Calculated properties

Crystal; Space group; System; Theory; Result
tetragonal Pt₅Cr(110) surface; P4/mmm; 3.8 Å slab; HSE06 hybrid DFT; "density of states within about 0.2 eV of the Fermi level 0.453 states/eV per atom; spin polarisation near the Fermi level 24.06 %; largest spin moment on one atom 3.266 μB"
monoclinic Ir₂Cu₂Ag₂Ni; Cm; -; r2SCAN meta-GGA; "mean distance from Cu to its 12 nearest neighbours 2.692 Å; mean distance from Ir to its 12 nearest neighbours 2.694 Å"
cubic Ir₆Sc₂B; Fm-3m; Nb incorporated on the Sc sublattice, 1 of 8 replaced; optB88-vdW; density of states within about 0.4 eV of the Fermi level 0.424 states/eV per atom
tetragonal ZnRuHf₂; P4/mmm; neutral vacant Hf site, relative to the pure elements, supercell of 32 atoms; r2SCAN meta-GGA; formation energy 2.67 eV